[r2SCAN + harmonic transition-state theory] near-interface regular Si-Si bond in SiO2 on Si(001), 0.2 Å into the amorphous SiO2 from interface 2, total charge +1, reaction: Si-H-Si → Si-Si + H on a nearby anion (remark: one path at one site in one model; only H's modes are counted; no tunnelling; not checked against measurements): ratio of forward rate constants for H and D, kf(H)/kf(D), at 125 °C = 2.5, ratio of forward rate constants for H and D, kf(H)/kf(D), at 400 °C = 1.9
[r2SCAN + harmonic transition-state theory] unsaturated bond on a Ge atom bonded to three O atoms, close to the interface of GeO2 on Ge(001), 3.7 Å into the amorphous GeO2 from interface 2, total charge 0, reaction: Ge-H + H2O → Ge-OH + H2 (remark: one path at one site in one model; only H's modes are counted; no tunnelling; not checked against measurements): ratio of forward rate constants for H and D, kf(H)/kf(D), at 125 °C = 4.7, ratio of forward rate constants for H and D, kf(H)/kf(D), at 400 °C = 2.7
[r2SCAN + harmonic transition-state theory] •Si≡O_3 centre near the polar-face 4H-SiC/SiO2 interface, 4.6 Å into the amorphous SiO2 from interface 1, the Si face, (0001), of 4H-SiC against SiO2, total charge 0, reaction: Si• + H2 → Si-H + H (remark: one path at one site in one model; only H's modes are counted; no tunnelling; the same calculation in HSE06 missed its lab check): ratio of forward rate constants for H and D, kf(H)/kf(D), at 125 °C = 4.9, ratio of forward rate constants for H and D, kf(H)/kf(D), at 400 °C = 3.0, KIE (kH/kD) of the reverse reaction at 125 °C = 2.2, KIE (kH/kD) of the reverse reaction at 400 °C = 1.8
[r2SCAN + harmonic transition-state theory] O vacancy near the amorphous HfO2/amorphous Al2O3 interface, 1.9 Å into the amorphous Al2O3 from interface 1, total charge +2, reaction: H in the O vacancy + H on a nearby anion → the vacancy + H2 (remark: one path at one site in one model; only H's modes are counted, with one too many at the saddle; no tunnelling; not checked against measurements): ratio of forward rate constants for H and D, kf(H)/kf(D), at 125 °C = 1.8, ratio of forward rate constants for H and D, kf(H)/kf(D), at 400 °C = 1.3, KIE (kH/kD) of the reverse reaction at 125 °C = 1.2, KIE (kH/kD) of the reverse reaction at 400 °C = 1.2
[r2SCAN + harmonic transition-state theory] a Si dangling bond (backed by two Si and one O) near the interface of HfO2/SiO2 on Si(001), 0.5 Å into the Si from interface 4, the lower (001) face of Si against SiO2, total charge 0, reaction: among the atoms of Si-H + HF, a step that breaks Si-H, O-H and Hf-F and forms Si-F, Hf-H and H-H (remark: one path at one site in one model; a more direct path may be much lower; the start differs between HSE06 and r2SCAN; only H's modes are counted; no tunnelling; not checked against measurements): ratio of forward rate constants for H and D, kf(H)/kf(D), at 125 °C = 3.3, ratio of forward rate constants for H and D, kf(H)/kf(D), at 400 °C = 2.2
[r2SCAN + harmonic transition-state theory] Ga dangling bond (back-bonds to two As and one O) near Al2O3 on In0.5Ga0.5As(001) with a cation-terminated surface, 0.5 Å into the In0.5Ga0.5As from interface 2, the lower cation-terminated (001) face of In0.5Ga0.5As against Al2O3, total charge +1, reaction: Ga-H + H on an anion → bare Ga + H2 (remark: one path at one site in one model; only H's modes are counted, with one too many at the saddle; no tunnelling; not checked against measurements): ratio of forward rate constants for H and D, kf(H)/kf(D), at 125 °C = 1.9, ratio of forward rate constants for H and D, kf(H)/kf(D), at 400 °C = 1.4, KIE (kH/kD) of the reverse reaction at 125 °C = 1.1, KIE (kH/kD) of the reverse reaction at 400 °C = 1.2
[r2SCAN + harmonic transition-state theory] regular O site near the interface between amorphous InGaZnO4 and amorphous SiO2 on top of it, model 2, 0.5 Å into the amorphous InGaZnO4 from interface 1, total charge +1, reaction: O-H → H on another O, sought towards the channel's middle (remark: one path at one site in one model; may include a change elsewhere in the stack; only H's modes are counted; no tunnelling; not checked against measurements): ratio of forward rate constants for H and D, kf(H)/kf(D), at 125 °C = 3.4, ratio of forward rate constants for H and D, kf(H)/kf(D), at 400 °C = 2.2, KIE (kH/kD) of the reverse reaction at 125 °C = 3.8, KIE (kH/kD) of the reverse reaction at 400 °C = 2.4
[r2SCAN + harmonic transition-state theory] O vacancy near the amorphous Al2O3/amorphous InGa3Zn2O8 interface, 1.3 Å into the amorphous Al2O3 from interface 2, total charge +1, reaction: H in the O vacancy → the vacancy + H on a nearby anion (remark: one path at one site in one model; only H's modes are counted; no tunnelling; not checked against measurements): ratio of forward rate constants for H and D, kf(H)/kf(D), at 125 °C = 2.2, ratio of forward rate constants for H and D, kf(H)/kf(D), at 400 °C = 1.7, KIE (kH/kD) of the reverse reaction at 125 °C = 4.1, KIE (kH/kD) of the reverse reaction at 400 °C = 2.4
[r2SCAN + harmonic transition-state theory] an O vacancy near the interface of monoclinic HfO2(001) on amorphous SiO2, 2.5 Å into the monoclinic HfO2 from interface 1, total charge +2, reaction: H in the O vacancy + H on a nearby anion → the vacancy + H2 (remark: one path at one site in one model; only H's modes are counted; no tunnelling; not checked against measurements): ratio of forward rate constants for H and D, kf(H)/kf(D), at 125 °C = 2.8, ratio of forward rate constants for H and D, kf(H)/kf(D), at 400 °C = 2.0, KIE (kH/kD) of the reverse reaction at 125 °C = 2.4, KIE (kH/kD) of the reverse reaction at 400 °C = 2.0
[r2SCAN + harmonic transition-state theory] an O vacancy near the interface of amorphous Al2O3 on amorphous In3GaZn2O8, 1.4 Å into the amorphous Al2O3 from interface 2, total charge +2, reaction: H in the O vacancy + H on a nearby anion → the vacancy + H2 (remark: one path at one site in one model; the reactants have a lower arrangement; only H's modes are counted, with one too many at the saddle; no tunnelling; not checked against measurements): ratio of forward rate constants for H and D, kf(H)/kf(D), at 125 °C = 1.9, ratio of forward rate constants for H and D, kf(H)/kf(D), at 400 °C = 1.3
[r2SCAN + harmonic transition-state theory] O vacancy near the amorphous HfO2/amorphous InGa3Zn2O8 interface, 0.1 Å into the amorphous HfO2 from interface 2, total charge +2, reaction: H in the O vacancy + H on a nearby anion → the vacancy + H2 (remark: one path at one site in one model; the reactants have a lower arrangement; only H's modes are counted; no tunnelling; not checked against measurements): ratio of forward rate constants for H and D, kf(H)/kf(D), at 125 °C = 2.8, ratio of forward rate constants for H and D, kf(H)/kf(D), at 400 °C = 1.9
[r2SCAN + harmonic transition-state theory] O vacancy near the interface of SiO2 on a Si0.5Ge0.5(001) layer strained to the Si lattice, 0.9 Å into the Si0.5Ge0.5 from interface 1, total charge 0, reaction: Si-Si + H2 → Si-H + H-Si (remark: one path at one site in one model; the reactants have a lower arrangement; only H's modes are counted; no tunnelling; not checked against measurements): ratio of forward rate constants for H and D, kf(H)/kf(D), at 125 °C = 2.2, ratio of forward rate constants for H and D, kf(H)/kf(D), at 400 °C = 2.1
[r2SCAN + harmonic transition-state theory] Si DB (Si_3 back-bonded) near SiO2/Si0.75Ge0.25(001), with Si0.75Ge0.25 strained to Si, 0.8 Å into the Si0.75Ge0.25 from interface 2, total charge 0, reaction: Si-H → bare Si + H on a nearby anion (remark: one path at one site in one model; only H's modes are counted, with one too many at the saddle; no tunnelling; the same calculation in HSE06 missed its lab check): ratio of forward rate constants for H and D, kf(H)/kf(D), at 125 °C = 1.3, ratio of forward rate constants for H and D, kf(H)/kf(D), at 400 °C = 1.1
[r2SCAN + harmonic transition-state theory] an O vacancy near the interface of amorphous Al2O3 on amorphous InGaZn4O7, 0.4 Å into the amorphous Al2O3 from interface 2, total charge +2, reaction: H in the O vacancy + H on a nearby anion → the vacancy + H2 (remark: one path at one site in one model; an end point may not be fully relaxed; more than one step, with one saddle converged; only H's modes are counted; no tunnelling; not checked against measurements): ratio of forward rate constants for H and D, kf(H)/kf(D), at 125 °C = 2.5, ratio of forward rate constants for H and D, kf(H)/kf(D), at 400 °C = 1.8, KIE (kH/kD) of the reverse reaction at 125 °C = 1.8, KIE (kH/kD) of the reverse reaction at 400 °C = 1.7
[r2SCAN + harmonic transition-state theory] •Si≡Si3 defect near the Si2N2O/Si(001) interface, 1.0 Å into the Si from interface 2, total charge -1, reaction: Si-H + H in a bond of the channel → bare Si + H2 (remark: one path at one site in one model; the bonds that change differ from those named; only H's modes are counted, with one too many at the saddle; no tunnelling; the same calculation in HSE06 missed its lab check): ratio of forward rate constants for H and D, kf(H)/kf(D), at 125 °C = 1.2, ratio of forward rate constants for H and D, kf(H)/kf(D), at 400 °C = 1.1
[r2SCAN + harmonic transition-state theory] O vacancy near the interface between amorphous Al2O3 and bixbyite In2O3(001), Al2O3 on top, 0.1 Å into the bixbyite In2O3 from interface 2, total charge 0, reaction: the O vacancy + H2 → 2 H on its cations (remark: one path at one site in one model; may include a change elsewhere in the stack; more than one step, with one saddle converged; only H's modes are counted; no tunnelling; not checked against measurements): ratio of forward rate constants for H and D, kf(H)/kf(D), at 125 °C = 4.4, ratio of forward rate constants for H and D, kf(H)/kf(D), at 400 °C = 2.7, KIE (kH/kD) of the reverse reaction at 125 °C = 2.1, KIE (kH/kD) of the reverse reaction at 400 °C = 1.7
[r2SCAN + harmonic transition-state theory] an O vacancy near the interface of amorphous HfO2 on amorphous In3GaZn2O8, 2.8 Å into the amorphous In3GaZn2O8 from interface 2, total charge +1, reaction: H in the O vacancy → the vacancy + H on a nearby anion (remark: one path at one site in one model; the reactants have a lower arrangement; only H's modes are counted; no tunnelling; not checked against measurements): ratio of forward rate constants for H and D, kf(H)/kf(D), at 125 °C = 1.8, ratio of forward rate constants for H and D, kf(H)/kf(D), at 400 °C = 1.6
[r2SCAN + harmonic transition-state theory] near-interface Ga dangling bond backed by three N, Si3N4 on the polar faces of GaN, 0.6 Å into the GaN from interface 1, the Ga face, (0001), of GaN against Si3N4, total charge 0, reaction: Ga-H → bare Ga + H on a nearby anion (remark: one path at one site in one model; only H's modes are counted; no tunnelling; not checked against measurements): ratio of forward rate constants for H and D, kf(H)/kf(D), at 125 °C = 2.0, ratio of forward rate constants for H and D, kf(H)/kf(D), at 400 °C = 1.7, KIE (kH/kD) of the reverse reaction at 125 °C = 4.0, KIE (kH/kD) of the reverse reaction at 400 °C = 2.3
[r2SCAN + harmonic transition-state theory] Si dangling bond (back-bonded to two Ge and one O) near the HfO2/SiO2/Si0.75Ge0.25(001) interface with Si0.75Ge0.25 strained to Si, 0.4 Å into the Si0.75Ge0.25 from interface 4, the lower (001) face of Si0.75Ge0.25 against SiO2, total charge +1, reaction: Si-H + H in a bond of the channel → bare Si + H2 (remark: one path at one site in one model; only H's modes are counted; no tunnelling; the same calculation in HSE06 missed its lab check): ratio of forward rate constants for H and D, kf(H)/kf(D), at 125 °C = 2.1, ratio of forward rate constants for H and D, kf(H)/kf(D), at 400 °C = 1.7, KIE (kH/kD) of the reverse reaction at 125 °C = 2.7, KIE (kH/kD) of the reverse reaction at 400 °C = 2.2
[r2SCAN + harmonic transition-state theory] a regular Ga-O bond near the interface of amorphous HfO2 on amorphous InGaZnO4, 1.4 Å into the amorphous InGaZnO4 from interface 1, total charge 0, reaction: among the atoms of Ga-O + H2, a step that breaks Ga-H, Ga-H and O-H and forms Ga-H, Ga-H and O-H (remark: one path at one site in one model; a more direct path may be much lower; only H's modes are counted; no tunnelling; not checked against measurements): ratio of forward rate constants for H and D, kf(H)/kf(D), at 125 °C = 2.0, ratio of forward rate constants for H and D, kf(H)/kf(D), at 400 °C = 1.6, KIE (kH/kD) of the reverse reaction at 125 °C = 2.4, KIE (kH/kD) of the reverse reaction at 400 °C = 1.8
[r2SCAN + harmonic transition-state theory] an O vacancy near the interface of amorphous HfO2 on amorphous InGaZn4O7, 2.0 Å into the amorphous InGaZn4O7 from interface 2, total charge +1, reaction: H in the O vacancy → the vacancy + H on a nearby anion (remark: one path at one site in one model; may include a change elsewhere in the stack; only H's modes are counted; no tunnelling; not checked against measurements): ratio of forward rate constants for H and D, kf(H)/kf(D), at 125 °C = 2.0, ratio of forward rate constants for H and D, kf(H)/kf(D), at 400 °C = 1.6, KIE (kH/kD) of the reverse reaction at 125 °C = 4.6, KIE (kH/kD) of the reverse reaction at 400 °C = 2.5
[r2SCAN + harmonic transition-state theory] a regular O atom near the interface of amorphous Al2O3 on ZnO(11-20), 5.3 Å into the amorphous Al2O3 from interface 1, total charge +1, reaction: O-H → H on another O, sought towards the channel's middle (remark: one path at one site in one model; may include a change elsewhere in the stack; only H's modes are counted; no tunnelling; not checked against measurements): ratio of forward rate constants for H and D, kf(H)/kf(D), at 125 °C = 3.9, ratio of forward rate constants for H and D, kf(H)/kf(D), at 400 °C = 2.5, KIE (kH/kD) of the reverse reaction at 125 °C = 3.8, KIE (kH/kD) of the reverse reaction at 400 °C = 2.4
[r2SCAN + harmonic transition-state theory] regular In-O bond near the a-Al2O3/a-InGaZnO4 interface, 2.0 Å into the amorphous InGaZnO4 from interface 1, total charge 0, reaction: In-O + H2 → In-H + H-O (remark: one path at one site in one model; the bonds that change differ from those named; only H's modes are counted; no tunnelling; not checked against measurements): ratio of forward rate constants for H and D, kf(H)/kf(D), at 125 °C = 2.3, ratio of forward rate constants for H and D, kf(H)/kf(D), at 400 °C = 2.1, KIE (kH/kD) of the reverse reaction at 125 °C = 3.4, KIE (kH/kD) of the reverse reaction at 400 °C = 2.3
[r2SCAN + harmonic transition-state theory] nitrogen vacancy near the Si3N4/Si(001) interface, 3.7 Å into the amorphous Si3N4 from interface 1, total charge +1, reaction: the N vacancy + H2 → 2 H on its cations (remark: one path at one site in one model; a route with other bond changes is lower; only H's modes are counted; no tunnelling; not checked against measurements): ratio of forward rate constants for H and D, kf(H)/kf(D), at 125 °C = 1.5, ratio of forward rate constants for H and D, kf(H)/kf(D), at 400 °C = 1.6, KIE (kH/kD) of the reverse reaction at 125 °C = 1.8, KIE (kH/kD) of the reverse reaction at 400 °C = 1.5
[r2SCAN + harmonic transition-state theory] a Ge dangling bond (backed by two Si and one Ge) near the interface of SiO2 on relaxed Si0.25Ge0.75(001), 0.9 Å into the Si0.25Ge0.75 from interface 1, total charge 0, reaction: Ge-H → bare Ge + H in a nearby bond (remark: one path at one site in one model; only H's modes are counted, with one too many at the saddle; no tunnelling; the same calculation in HSE06 missed its lab check): ratio of forward rate constants for H and D, kf(H)/kf(D), at 125 °C = 1.2, ratio of forward rate constants for H and D, kf(H)/kf(D), at 400 °C = 1.1
[r2SCAN + harmonic transition-state theory] an Al dangling bond (backed by three N) near the interface of Si3N4 on the polar faces of Al0.25Ga0.75N, 0.7 Å into the Al0.25Ga0.75N from interface 1, the metal face, (0001), of Al0.25Ga0.75N against Si3N4, total charge 0, reaction: among the atoms of Al-H + HF, a step that breaks Al-H and N-H and forms H-H (remark: one path at one site in one model; a more direct path may be much lower; only H's modes are counted; no tunnelling; not checked against measurements): ratio of forward rate constants for H and D, kf(H)/kf(D), at 125 °C = 3.6, ratio of forward rate constants for H and D, kf(H)/kf(D), at 400 °C = 2.2, KIE (kH/kD) of the reverse reaction at 125 °C = 2.7, KIE (kH/kD) of the reverse reaction at 400 °C = 2.2